DFT (r2SCAN) gives the (011) Ir3VTa2Ge3 surface (Imm2) (remark: may be polar) a specific surface energy of 2.57 J/m2.
r²SCAN+U gives the (10-1) TiNiNa2O4 surface (P2/c) a specific surface energy of 0.76 J/m2.